reaction Ru(dmbd)(CO)3* → Ru(CO)3* + dmbd* on Ru(0001), dmbd: 2,3-dimethylbutadiene by harmonic transition-state theory on r²SCAN+rVV10//rev-vdW-DF2 (remark: the same calculation in rev-vdW-DF2 missed its lab check on barriers; a ligand is bound by another atom than usual; the path may rise further; only an estimate, as no saddle converged) -> log10 k_f(200 °C) in s⁻¹ -0.3, log10 k_f(300 °C) in s⁻¹ 2.1, log10 k_f(400 °C) in s⁻¹ 3.9
MoO2Br2* → MoO2Br* + Br* on Mo(111) by harmonic transition-state theory on r²SCAN+rVV10//rev-vdW-DF2 (remark: the same calculation in rev-vdW-DF2 missed its lab check on barriers; the barrier may be too low, as DFT didn't follow the whole path; it probably has a faster way to split) -> log10 k_f(200 °C) in s⁻¹ 11.6, log10 k_f(300 °C) in s⁻¹ 11.7, log10 k_f(400 °C) in s⁻¹ 11.8, base-10 logarithm of the per-site reverse rate constant in s⁻¹ at 300 °C and unit coverages 5.5, log10 of the reaction probability per gas-surface collision at 300 °C 0.0
surface reaction NH3(ads) + O(ads) → NH2(ads) + OH(ads) on Si-terminated hexagonal MoSi2(10-11) by harmonic transition-state theory on optB88-vdW//rev-vdW-DF2 (remark: the same calculation in rev-vdW-DF2 missed its lab check on barriers; a lower minimum lies just before the saddle) -> lg(k_f/s⁻¹) at 200 °C, site-normalised, unit coverages 13.0, lg(k_f/s⁻¹) at 300 °C, site-normalised, unit coverages 13.1, lg(k_f/s⁻¹) at 400 °C, site-normalised, unit coverages 13.1
the reaction CH3N(C)CH2C(CH)O* → CH3N(C)CH2CO* + CH* on Ni(111) by harmonic transition-state theory on RPBE//rev-vdW-DF2 -> log10 k_f(200 °C) in s⁻¹ 6.8, log10 k_f(300 °C) in s⁻¹ 8.0, log10 k_f(400 °C) in s⁻¹ 8.8, base-10 logarithm of the per-site reverse rate constant in s⁻¹ at 300 °C and unit coverages 6.3
CH2CNH* → CH2CN* + H* on Cu(111) by harmonic transition-state theory on r²SCAN+rVV10//rev-vdW-DF2 (remark: the same calculation in rev-vdW-DF2 missed its lab check on barriers) -> log10 k_f(200 °C) in s⁻¹ 6.1, log10 k_f(300 °C) in s⁻¹ 7.6, log10 k_f(400 °C) in s⁻¹ 8.7, base-10 logarithm of the per-site reverse rate constant in s⁻¹ at 300 °C and unit coverages 4.6, log10 of the reaction probability per gas-surface collision at 300 °C -0.6
reaction Rh(acac)(CO)2* + O* → Rh(CH3C(O)CHC(CH2)O)(CO)2* + OH* on Rh(111), acac: acetylacetonate by harmonic transition-state theory on optB88-vdW//rev-vdW-DF2 (remark: the same calculation in rev-vdW-DF2 missed its lab check on barriers; the barrier may be too low, as DFT didn't follow the whole path) -> lg(k_f/s⁻¹) at 200 °C, site-normalised, unit coverages 3.9, lg(k_f/s⁻¹) at 300 °C, site-normalised, unit coverages 5.5, lg(k_f/s⁻¹) at 400 °C, site-normalised, unit coverages 6.5, base-10 logarithm of the per-site reverse rate constant in s⁻¹ at 300 °C and unit coverages 4.3
the reaction Ti(CH3CH(CH3)O)4(NH)* → Ti(CH3CH(CH3)O)3(NH)* + CH3CH(CH3)O* on N/Ti-terminated TiN(100) by harmonic transition-state theory on rev-vdW-DF2 (remark: this method missed its lab check on barriers) -> log10 k_f(200 °C) in s⁻¹ 2.4, log10 k_f(300 °C) in s⁻¹ 4.2, log10 k_f(400 °C) in s⁻¹ 5.5, base-10 logarithm of the per-site reverse rate constant in s⁻¹ at 300 °C and unit coverages 3.7
surface dissociation step N2(ad) → 2 N(ad) on iridium(211) with a pre-existing fluorine coverage of 11.0 atoms per nm², in-plane cell area 1.09 nm² by harmonic transition-state theory on RPBE//rev-vdW-DF2 (remark: the layer rearranges into a higher form than its reference, and a lower one may exist; the barrier may be too high, as the path starts above the reactants' lowest state; the reactant is unbound in this method, so this means little) -> log10 k_f(200 °C) in s⁻¹ -15.3, log10 k_f(300 °C) in s⁻¹ -10.6, log10 k_f(400 °C) in s⁻¹ -7.3
CH3NH2(ads) → CH2NH2(ads) + H(ads) on CoAl(110) with mixed Al/Co termination by harmonic transition-state theory on optB88-vdW//rev-vdW-DF2 (remark: the same calculation in rev-vdW-DF2 missed its lab check on barriers) -> log10 k_f(200 °C) in s⁻¹ 4.6, log10 k_f(300 °C) in s⁻¹ 6.0, log10 k_f(400 °C) in s⁻¹ 7.0, base-10 logarithm of the per-site reverse rate constant in s⁻¹ at 300 °C and unit coverages 4.5, log10 of the reaction probability per gas-surface collision at 300 °C -2.0